DFT results

DFT-LDA run on NV (P63/mmc, hexagonal), Vac_V^0 defect (site 2 of 2), calculated in a cell of 32 atoms (remark: doubtful) finished: total magnetic moment per cell = 0.004 μB, maximum local spin moment = 0.001 μB
PET-MAD-S 1.6 (machine-learned potential) run on Al2AsIn2P3 (Pmm2, orthorhombic), Ge_Al defect (next to 4 P), substituted fraction x = 1/8 finished: substitutional energy = 1.66 eV